Simulation summary

[linear response in PBEsol] BaCaCd4 in P6/mmm: electron-phonon interaction constant λ = 0.59
[an optimally tuned hybrid (PBE-based)] Al1 Lu1 O3 in #62: tuned short-range Hartree–Fock exchange fraction = 31.4 %, spread of the Wannier function used for tuning = 1.06 Å²
[r²SCAN+rVV10] Al1 Se1 in #194, temperature: 300, grain: 20: κL along c at room temperature (r2SCAN-BTE) = 1.99 W/m-K
[r²SCAN+rVV10] B2 MgRh: plasma frequency for light polarized along a = 7.25 eV, plasma frequency along the b axis = 7.25 eV, plasma frequency along the c axis = 7.25 eV, ωp (maximum over directions) = 7.25 eV
[G₀W₀@r²SCAN] ordered HgSe₀.₅S₀.₅ in #115: excited-electron lifetime at 2 eV from one-shot GW = 29.6 fs, λ_IMFP of electrons at an energy of 2 eV (G0W0) = 19.0 nm, λ_IMFP of electrons at an energy of 5 eV (G0W0) = 6.6 nm, inelastic lifetime τ of 2 eV holes in the G0W0 approximation = 13.7 fs, inelastic scattering length of holes at 2 eV in the G0W0 approximation = 6.3 nm
[DFT (r2SCAN)] K4CdAs2 in R-3m: ρ = 2.58 g/cc, energy above the convex hull of competing phases = -49 meV atom⁻¹, cohesive energy per atom = 2.01 eV atom⁻¹
[r²SCAN+rVV10] O3 Sn2 in #148: κ-weighted median phonon MFP (r2SCAN, BTE, 300 K) = 186.8 nm, mean κ_lat at room temperature with no phonon–isotope scattering (r2SCAN phonon BTE) = 20.02 W/m-K, proportion of heat-carrying phonon scattering due to four-phonon interactions in an r2SCAN BTE calculation at room temperature = 4.0 %
[DFT (r2SCAN)] Hf2RuAl3 in P63/mmc (remark: the magnetic order is undecided): net magnetization = 0.07 μB per atom
[rev-vdW-DF2] As1 K1 Ru1 in #129: ρ = 5.19 g/cc, density of states at the Fermi level = 0.251 per eV per atom
[DFT (r2SCAN)] Ga8 Ni1 Sc2 in #123, (101) face, spin-restricted: surface energy per unit area = 1.14 J/m²
[G₀W₀@r²SCAN] Ca10 In1 Nb5 O24 in #2, start: r²SCAN, carriers: electrons (remark: or more): G0W0 electron effective mass along the heaviest direction = 50 m_e
[phonons alone in r²SCAN, at 300 K] N4 Sc5 Zr1 in #12: electron λ_mfp (300 K, r2SCAN, any SOC correction applied) = 7.7 nm, phonon contribution to the electrical resistivity at room temperature at the r2SCAN level, with any spin-orbit coupling (SOC) correction included = 35.30 μΩ-cm
[r²SCAN with the coupling to phonons] Cu2 Ni4 P6 Sr3 in #71: electronic heat capacity coefficient calculated with r2SCAN, after any correction for spin-orbit interaction = 26.68 mJ/(mol K²)
[DFT (r2SCAN)] TlV2Cl8 in P-1: V/N = 25.2 Å^3/atom
[r²SCAN+rVV10] Ge1 Hg1 S1 in #59, (001) face: surface energy per unit area = 0.26 J/m²
[DFT (r2SCAN)] Ca1 Rh1 Sn2 in #63, (170) face: workfunction = 3.39 eV